{"formula": "reaction Ti(N(CH3)2)Cl* → TiCl* + N(CH3)2* on Si/Ti-terminated Ti5Si3(0001)", "xc": "RPBE//rev-vdW-DF2", "remark": "the program warned about an electronic state", "activation energy from the adsorbed reactant [eV]": 0.53}
{"formula": "AlSb", "sg": "F-43m, No. 216", "case": "struck Sb lattice atom, E_PKA = 17.2 eV, one run, T = 0 K, 144 atoms, CN = 4 (Al), initial velocity along [-0.2 -1 -0.57], 29° off the PKA→bonded neighbor vector, impact parameter b = 1.3 Å to Al 2.3 Å ahead", "xc": "DFT-r2SCAN", "remark": "not checked against measurements", "excess potential energy ΔE_pot over the pristine lattice at the trajectory's highest-energy snapshot [eV]": 14.46}
{"formula": "α-quartz GeO2", "sg": "P3121", "case": "Al on Ge's site next to N on O's site, charge 0, spin 1, about C1 symmetry, nucleus: Ge with 3 O at 1.73 Å and 1 N at 1.88 Å, 1.88 Å from the atom with the most spin", "xc": "DFT-HSE06", "germanium-73 quadrupole coupling constant (QCC) [MHz]": -23.4, "asymmetry parameter η": 0.43, "spin-up minus spin-down electron count in the atom's Voronoi cell [electrons]": 0.001, "PAW-sphere s spin population of the atom [electrons]": -0.009, "p-orbital spin population in the atom's PAW sphere [electrons]": -0.019, "integrated d spin density inside the atomic PAW sphere [electrons]": 0.012}
{"formula": "RuAl", "sg": "Pm-3m, No. 221", "case": "vacancy-assisted Bi migration, occupying the Ru lattice site, associated with a missing Ru atom", "xc": "DFT-r2SCAN", "remark": "not checked against measurements; may not be converged with the cell's size", "impurity–vacancy binding energy (positive if attractive) [eV]": 0.33}
{"formula": "reaction Ru(dmbd)(CO)3* → Ru(CO)3* + dmbd* on Ru(0001)", "case": "dmbd: 2,3-dimethylbutadiene", "xc": "harmonic transition-state theory on r2SCAN+rVV10//rev-vdW-DF2", "remark": "the same calculation in rev-vdW-DF2 missed its lab check on barriers; a ligand is bound by another atom than usual; the path may rise further; only an estimate, as no saddle converged", "log10 of the backward rate constant in site⁻¹ s⁻¹ at 300 °C and unit coverages": -4.5}
{"formula": "IrAl", "sg": "Pm-3m, No. 221", "case": "vacancy-assisted Ge migration, occupying the Ir lattice site, associated with a missing Ir atom", "xc": "optB86b-vdW on r2SCAN geometries", "remark": "not checked against measurements", "impurity–vacancy binding energy (positive if attractive) [eV]": 0.03}
{"formula": "calcium and niobium co-doped tetragonal-phase HfO2 (P42/nmc), at 3.12% and 6.25% of cation sites, respectively", "case": "cell and ions relaxed to zero stress, single Hf29Nb2CaO64 SQS cell", "xc": "HSE06 on r2SCAN+rVV10 geometries", "remark": "not checked against measurements; the tetragonal cell is distorted, and is tetragonal only on average", "calculated bandgap (counting any defect levels) [eV]": 4.85}
{"formula": "reaction of the NH2O⁻ ion with Si(GeH3)3-H (a cluster model of SiGe) in water that breaks the Si-H bond", "case": "plus 3 explicit H2O, etchant conc. 1 M, proceeding associatively", "xc": "PBE0-D3(BJ)/SMD//B3LYP-D4", "remark": "this method missed its lab check", "free energy of the pre-reaction complex with respect to the isolated reactants at 25 °C [kJ mol⁻¹]": 28.5, "Gibbs free energy of the intermediate (adduct) relative to the separated reactants at 25 °C [kJ mol⁻¹]": 10.7, "ΔG(TS2, Si–H cleavage + H transfer) vs. separated reactants at 25 °C [kJ mol⁻¹]": 74.5, "Gibbs energy ΔG of the post-reactive complex relative to the reactants at infinite separation (25 °C) [kJ mol⁻¹]": -24.6}